{"compound": "triclinic AgGa24B7N32", "space_group": "P1, No. 1", "method": "r²SCANh", "calculated energy band gap [eV]": 1.02}